Calculated properties

theta-Al2O3 (C2/m), Mg on Al's site next to Si on Al's site by DFT-HSE06 → binding energy of the complex for Mg_Al (q = 0) + Si_Al (q = +1) → (Mg_Al–Si_Al) (q = +1) (positive if bound) 0.22 eV, binding energy of the complex for Mg_Al (q = -1) + Si_Al (q = +1) → (Mg_Al–Si_Al) (q = 0) (positive if bound) 0.63 eV, binding energy of the complex for Mg_Al (q = -1) + Si_Al (q = -1) → (Mg_Al–Si_Al) (q = -2) (positive if bound) -0.03 eV
monoclinic HfO₂, F_O–Vac_Hf center by PBE0 (remark: the host may rearrange around F_O–v_Hf(+1); the host may rearrange around v_Hf(0)) → binding energy of the complex for F_O (q = +1) + Vac_Hf (q = 0) → (F_O–Vac_Hf) (q = +1) (positive if bound) 0.19 eV